clean molybdenum (110) surface, MoO2Cl2 adsorbed on a full inhibitor layer of trichloro(propyl)silane (bound by Si(nPr)Cl3 → SiC3H7* + 3 Cl*; 2.0 per nm²), 1.54 nm² supercell
functional: r²SCAN+rVV10
remark: it binds more strongly between the inhibitors
shortest distance from the molecule's Mo to an inhibitor's Cl: 3.69 Å
height of the precursor's Mo above the undisturbed layer's top heavy atom: -0.4 Å
net Bader charge of the adsorbed molecule: -0.19 e